## low-density non-crystalline InGaZnO4 (mass density 5.24 g/cm³), O atom (neighbours Ga at 1.85 Å (which has 4 O), Ga at 1.91 Å (5 O), Ga at 1.92 Å (4 O)), undefected host, quenched structure no. 2, broadening width 1 eV, energies corrected to reproduce the experimental peak in ZnO
LAK with a full core hole on r²SCAN geometries results
remark: not checked against measurements; a learned potential made the glass
X-ray absorption cross-section σ at O K-edge peak 1 of 4: 1.35 Mb
cross section at the 2nd of 4 maxima in the O K-edge NEXAFS: 1.01 Mb
maximum cross-section of the 3rd of 4 peaks in the O K-edge absorption spectrum: 0.51 Mb
O K-edge XAS intensity at the top of peak 4 of 4 (as a cross section): 0.35 Mb

## ClF3 adsorbed on F-terminated Si(100)-(2×1) with one F per dimer atom, 0.85 intact molecules per nm²
r²SCAN+rVV10 results
remark: at best metastable, as a reacted form is lower in r2SCAN+rVV10
deformation energy of the surface: 0.03 eV
molecular deformation energy on adsorption: 0.07 eV
interaction term of the adsorption energy, with adsorbate and surface in their deformed geometries: -0.66 eV
non-local dispersion part of the adsorption energy: -0.21 eV
ZPE change on adsorption: 0.02 eV
harmonic wavenumber of the highest-frequency adsorbate mode: 757 cm⁻¹

## Rh(CH2CHCH2)(CO)2(g) + 1/4 H2O(g) = Rh(s) + 11/12 CH3CHCH2(g) + 9/4 CO(g)
rev-vdW-DF2 results
remark: this method missed its lab check, putting depositions too far uphill
reaction energy (electronic): 1.11 eV
Gibbs free energy of reaction at 200 °C and 1 bar partial pressure of each gas: -0.30 eV
Gibbs free energy of reaction at 300 °C and 1 bar partial pressure of each gas: -0.57 eV
Gibbs free energy of reaction at 400 °C and 1 bar partial pressure of each gas: -0.83 eV

## InAs (space group F-43m) doped with 6.6×10²⁰ cm⁻³ Cd occupying 3.7% of the In sublattice, periodically repeated neutral impurity, at the pure host's r2SCAN+rVV10 lattice constants, SOC not included
TASK on r²SCAN geometries results
remark: not checked against measurements
p/NA: 1

## cubic diamond (C), Al(C), net spin moment: 1 μB for charge 0, 0 μB for charge -1
DFT-r2SCAN results
remark: such values missed their lab check
photoluminescence linewidth at 0 K for recombination of a conduction-band electron with the defect in charge state 0: 0.26 eV

## SiO/Mo(110)
rev-vdW-DF2 results
remark: this method missed its lab check
adsorption energy E_ads (negative = bound): -3.34 eV
formation energy (gas-phase references: H2O, SiH4, H2): -2.04 eV

## freestanding HfO2 membrane with (100) faces and 6 cation layers, derived from the polar oIII polymorph (Pca2_1), polar c axis, 1×2 supercell, clean surfaces
r²SCAN+rVV10 results
remark: not checked against measurements
polar displacement in the middle of the film as a fraction of the bulk value, along the bulk displacement direction: 86 %
magnitude of the cation off-centring relative to the anions, parallel to the surface, at the centre of the film: 0.248 angstrom
magnitude of the cation off-centring relative to the anions, perpendicular to the surface, at the centre of the film: 0.000 angstrom

## α-quartz O2Si, nearest-neighbor Vac(O)–Vac(O) pair, charge -1, spin 1/2, about C2 symmetry, nucleus: O with 2 Si at 1.59 to 1.66 Å, 3.27 Å from the atom with the most spin, mean of 2 alike
PBEsol on HSE06 geometries results
¹⁷O isotropic hyperfine coupling constant: -18.5 MHz
electron–nuclear dipolar coupling constant T for ¹⁷O (A∥ = A_iso + 2T): -1.05 MHz
quadrupolar coupling constant χ of oxygen-17: -5.27 MHz
∫(ρ↑ − ρ↓) dV over the atom's Voronoi cell: 0.010 electrons